Calculations on HgGa4P4Se in R3m, rhombohedral (temperature: 300) with Boltzmann equation in PET-MAD, on a structure that the potential relaxed and DFT didn't yield a share of the lattice thermal conductivity that is tunnelling between modes at 300 K by the Boltzmann equation in a learned potential of 1.49 %, a share of the heat-carrying phonons' scattering that is by four-phonon collisions at 300 K by the Boltzmann equation in a learned potential of 13.2 %, a free path beyond which half of the heat is carried at 300 K by the Boltzmann equation in a learned potential of 32.2 nm, a lattice thermal conductivity along a at 300 K by the Boltzmann equation in a learned potential of 7.99 W/(m K), a lattice thermal conductivity along b at 300 K by the Boltzmann equation in a learned potential of 7.99 W/(m K) and a lattice thermal conductivity along c at 300 K by the Boltzmann equation in a learned potential of 2.76 W/(m K).
With Boltzmann equation in PET-MAD, on a structure that the potential relaxed and DFT didn't, we obtain for In3AlO6 in R-3 (temperature: 300) a share of the lattice thermal conductivity that is tunnelling between modes at 300 K by the Boltzmann equation in a learned potential of 3.78 %, a share of the heat-carrying phonons' scattering that is by four-phonon collisions at 300 K by the Boltzmann equation in a learned potential of 2.5 %, a free path beyond which half of the heat is carried at 300 K by the Boltzmann equation in a learned potential of 102.1 nm, a lattice thermal conductivity along a at 300 K by the Boltzmann equation in a learned potential of 14.10 W/(m K), a lattice thermal conductivity along b at 300 K by the Boltzmann equation in a learned potential of 14.10 W/(m K) and a lattice thermal conductivity along c at 300 K by the Boltzmann equation in a learned potential of 10.93 W/(m K).
With Boltzmann equation in PET-MAD, on a structure that the potential relaxed and DFT didn't, we obtain for MgSiN2 in Pna21 (temperature: 300) a share of the lattice thermal conductivity that is tunnelling between modes at 300 K by the Boltzmann equation in a learned potential of 0.69 %, a share of the heat-carrying phonons' scattering that is by four-phonon collisions at 300 K by the Boltzmann equation in a learned potential of 2.1 %, a free path beyond which half of the heat is carried at 300 K by the Boltzmann equation in a learned potential of 179.8 nm, a lattice thermal conductivity along a at 300 K by the Boltzmann equation in a learned potential of 46.25 W/(m K), a lattice thermal conductivity along b at 300 K by the Boltzmann equation in a learned potential of 49.75 W/(m K) and a lattice thermal conductivity along c at 300 K by the Boltzmann equation in a learned potential of 49.37 W/(m K).
Calculations on Al2O3 in C2/m (temperature: 300, grain: 20) with Boltzmann equation in PET-MAD, on a structure that the potential relaxed and DFT didn't yield a share of the lattice thermal conductivity that is tunnelling between modes at 300 K by the Boltzmann equation in a learned potential of 1.22 %, a share of the heat-carrying phonons' scattering that is by four-phonon collisions at 300 K by the Boltzmann equation in a learned potential of 3.3 %, a free path beyond which half of the heat is carried at 300 K by the Boltzmann equation in a learned potential of 44.1 nm, a lattice thermal conductivity along a at 300 K by the Boltzmann equation in a learned potential of 25.62 W/(m K), a lattice thermal conductivity along b at 300 K by the Boltzmann equation in a learned potential of 45.55 W/(m K) and a lattice thermal conductivity along c at 300 K by the Boltzmann equation in a learned potential of 36.68 W/(m K). When Al2O3 (corundum, R-3c) is measured, the thermal conductivity is 0.3 W/(cm K), or 30 W/(m K) (in the basal plane, 298 K). When Al2O3 (α, corundum, R-3c) is measured, the thermal conductivity is 33 W/(m K) (single crystal, along c, undoped).
Calculations on PbS2 in Fd-3m (temperature: 300) with Boltzmann equation in PET-MAD, on a structure that the potential relaxed and DFT didn't yield a share of the lattice thermal conductivity that is tunnelling between modes at 300 K by the Boltzmann equation in a learned potential of 8.87 %, a share of the heat-carrying phonons' scattering that is by four-phonon collisions at 300 K by the Boltzmann equation in a learned potential of 6.5 %, a free path beyond which half of the heat is carried at 300 K by the Boltzmann equation in a learned potential of 42.2 nm, a lattice thermal conductivity along a at 300 K by the Boltzmann equation in a learned potential of 2.87 W/(m K), a lattice thermal conductivity along b at 300 K by the Boltzmann equation in a learned potential of 2.87 W/(m K) and a lattice thermal conductivity along c at 300 K by the Boltzmann equation in a learned potential of 2.87 W/(m K).
With Boltzmann equation in PET-MAD, on a structure that the potential relaxed and DFT didn't, we obtain for mercury telluride (HgTe) in F-43m, cubic (temperature: 300) a share of the lattice thermal conductivity that is tunnelling between modes at 300 K by the Boltzmann equation in a learned potential of 6.18 %, a share of the heat-carrying phonons' scattering that is by four-phonon collisions at 300 K by the Boltzmann equation in a learned potential of 65.5 %, a free path beyond which half of the heat is carried at 300 K by the Boltzmann equation in a learned potential of 83.0 nm, a lattice thermal conductivity along a at 300 K by the Boltzmann equation in a learned potential of 1.35 W/(m K), a lattice thermal conductivity along b at 300 K by the Boltzmann equation in a learned potential of 1.35 W/(m K) and a lattice thermal conductivity along c at 300 K by the Boltzmann equation in a learned potential of 1.35 W/(m K). Experiment gives HgTe (F-43m) a thermal conductivity of 0.02 W/(cm K).
Calculations on magnesium telluromolybdate (MgMoTeO6) in P21212, orthorhombic (temperature: 300) with Boltzmann equation in PET-MAD, on a structure that the potential relaxed and DFT didn't yield a share of the lattice thermal conductivity that is tunnelling between modes at 300 K by the Boltzmann equation in a learned potential of 14.00 %, a share of the heat-carrying phonons' scattering that is by four-phonon collisions at 300 K by the Boltzmann equation in a learned potential of 11.0 %, a free path beyond which half of the heat is carried at 300 K by the Boltzmann equation in a learned potential of 15.4 nm, a lattice thermal conductivity along a at 300 K by the Boltzmann equation in a learned potential of 3.20 W/(m K), a lattice thermal conductivity along b at 300 K by the Boltzmann equation in a learned potential of 3.81 W/(m K) and a lattice thermal conductivity along c at 300 K by the Boltzmann equation in a learned potential of 1.01 W/(m K).
Calculations on Bi4O7 in P-1 (temperature: 300) with Boltzmann equation in PET-MAD, on a structure that the potential relaxed and DFT didn't yield a share of the lattice thermal conductivity that is tunnelling between modes at 300 K by the Boltzmann equation in a learned potential of 45.11 %, a share of the heat-carrying phonons' scattering that is by four-phonon collisions at 300 K by the Boltzmann equation in a learned potential of 18.7 %, a free path beyond which half of the heat is carried at 300 K by the Boltzmann equation in a learned potential of 4.0 nm, a lattice thermal conductivity along a at 300 K by the Boltzmann equation in a learned potential of 0.95 W/(m K), a lattice thermal conductivity along b at 300 K by the Boltzmann equation in a learned potential of 0.88 W/(m K) and a lattice thermal conductivity along c at 300 K by the Boltzmann equation in a learned potential of 1.33 W/(m K).